TASK gives near-interfacial V_O defect with one N atom added, a-SiO₂ on a-InGaZnO₄ (3.1 Å into the amorphous InGaZnO4 from interface 2) (remark: one site in one model; a metastable level in HSE06; the defect moves or rebonds away from this site; includes a wider rearrangement of the stack; an unsure charge correction; its depth differs with its charge; the same calculation in HSE06 missed its lab check) a (+4/+3) charge transition level above the a-InGaZnO₄ VBM of 1.07 eV.